Computed values

Within r2SCAN, HfZrNbN3 [I4mm] (+2% biaxial strain in the (001) plane) is found to have an atomic volume of 11.8 A^3/atom.
Within PBE, Au4Li [R-3m] (-1.5% biaxial strain in the (0001) plane) is found to have an atomic volume of 17.0 A^3/atom.
TaNbSb2O10 [Pm, monoclinic] was studied in r2SCAN, where its theoretical density equals 5.864 g cm⁻³, its mean distance to the closest neighbouring atom equals 1.912 angstrom, its lattice constant a equals 3.833 angstrom, its b equals 3.850 angstrom, its unit-cell parameter c equals 13.00 angstrom and its β angle of the conventional unit cell equals 90.13 deg.
FeCo2Ni [I4/mmm, tetragonal] was studied in PBE, where its atomic volume equals 11.1 A^3/atom.